| Formula | System | Theory | Remark | Bond length Cl-Ti (to the surface) [Å] | Height above the adsorbate-free surface's top heavy atom [Å] |
|---|---|---|---|---|---|
| bare, unpassivated (100) TiN | Cl atom (bonded to Ti of the surface) of reacted PCl3 (split into Cl2P (on Ti) and Cl (on Ti)), coverage = 0.86/nm2 | r2SCAN+rVV10 | other products may be lower | 2.35 | 2.4 |